## K6PtTe2 (Fm-3m)
r2SCAN with spin-orbit coupling results
r²SCAN spin-splitting energy ΔE at the VBM: 0.000 meV
α_R (VBM, r2SCAN): 0.00 eV Å
conduction-band-edge spin splitting calculated with r²SCAN: 0.000 meV
r2SCAN Rashba coefficient α_R at the CBM: 0.00 eV Å
valley splitting energy at the top of the valence band with the r2SCAN meta-GGA: 0.000 meV

## tetragonal BaAu₂O₂ (No. 141)
r2SCAN with spin-orbit coupling results
r²SCAN spin-splitting energy ΔE at the VBM: 0.000 meV
α_R (VBM, r2SCAN): 0.00 eV Å
conduction-band-edge spin splitting calculated with r²SCAN: 0.000 meV
r2SCAN Rashba coefficient α_R at the CBM: 0.00 eV Å
valley splitting energy at the top of the valence band with the r2SCAN meta-GGA: 0.000 meV

## rhombohedral RbPb₂SbTe (No. 160)
r2SCAN with spin-orbit coupling results
r²SCAN spin-splitting energy ΔE at the VBM: 93 meV
α_R (VBM, r2SCAN): 1.45 eV Å
uniaxial share of the spin texture around the valence band maximum, calculated with r2SCAN: 50 %
conduction-band-edge spin splitting calculated with r²SCAN: 11 meV
r2SCAN Rashba coefficient α_R at the CBM: 1.00 eV Å

## cubic AgSbSe₂ (No. 227)
r2SCAN with spin-orbit coupling results
r²SCAN spin-splitting energy ΔE at the VBM: 0.000 meV
α_R (VBM, r2SCAN): 0.00 eV Å
conduction-band-edge spin splitting calculated with r²SCAN: 0.000 meV
r2SCAN Rashba coefficient α_R at the CBM: 0.00 eV Å
valley splitting energy at the top of the valence band with the r2SCAN meta-GGA: 0.000 meV

## BiCl (C2/m)
r2SCAN with spin-orbit coupling results
r²SCAN spin-splitting energy ΔE at the VBM: 0.000 meV
α_R (VBM, r2SCAN): 0.00 eV Å
conduction-band-edge spin splitting calculated with r²SCAN: 0.000 meV
r2SCAN Rashba coefficient α_R at the CBM: 0.00 eV Å
valley splitting energy at the top of the valence band with the r2SCAN meta-GGA: 0.000 meV

## BiSbTeS2 (R3m)
r2SCAN with spin-orbit coupling results
r²SCAN spin-splitting energy ΔE at the VBM: 117 meV
α_R (VBM, r2SCAN): 1.23 eV Å
uniaxial share of the spin texture around the valence band maximum, calculated with r2SCAN: 50 %
r2SCAN overall share of valence-band-edge spins along a single axis: 50 %
conduction-band-edge spin splitting calculated with r²SCAN: 455 meV

## rhombohedral CuNbCl₆ (No. 146)
r2SCAN with spin-orbit coupling results
r²SCAN spin-splitting energy ΔE at the VBM: 6 meV
α_R (VBM, r2SCAN): 0.05 eV Å
uniaxial share of the spin texture around the valence band maximum, calculated with r2SCAN: 100 %
r2SCAN overall share of valence-band-edge spins along a single axis: 97 %
conduction-band-edge spin splitting calculated with r²SCAN: 11 meV

## orthorhombic SnBr₂ (No. 62)
r2SCAN with spin-orbit coupling results
r²SCAN spin-splitting energy ΔE at the VBM: 0.000 meV
α_R (VBM, r2SCAN): 0.00 eV Å
conduction-band-edge spin splitting calculated with r²SCAN: 0.000 meV
r2SCAN Rashba coefficient α_R at the CBM: 0.00 eV Å
valley splitting energy at the top of the valence band with the r2SCAN meta-GGA: 0.000 meV